According to r²SCAN+rVV10, the reaction Mg-O + H2O → Mg-OH + H-O of one molecule with one Mg-O bond in amorphous MgAl2O4 (at one 2.05 Å bond picked as typical, with the attacked Mg bonded to 5 O, and the leaving O to 3 Al and 1 Mg at angles of 96°, 111° and 114° to the bond, in the product) (remark: a learned potential made the glass; other bonds change too; the attacked bond doesn't fully break) has a Mg–O distance for the scissile bond (attacked to departing atom) of 2.18 Å, a Mg–O distance (attacked atom to the molecule's O) of 2.35 Å, a d(O_molecule–H_transferred) of 2.07 Å and an O(leaving)–H(transferred) distance of 0.98 Å.
According to r²SCAN+rVV10, the reaction Mg-O + HF → Mg-F + H-O of one molecule with one Mg-O bond in amorphous MgSiO3 network (at one 2.03 Å bond picked as typical, with the attacked Mg bonded to 5 O, and the leaving O to 1 Si and 2 Mg at angles of 121° and 124° to the bond, in the product) (remark: a learned potential made the glass; other bonds change too; the molecule falls apart with no barrier; the attacked bond doesn't fully break) has a Mg–O distance for the scissile bond (attacked to departing atom) of 2.06 Å, a Mg–F distance (attacked atom to the molecule's F) of 2.17 Å, a d(F_molecule–H_transferred) of 1.35 Å and an O(leaving)–H(transferred) distance of 1.02 Å.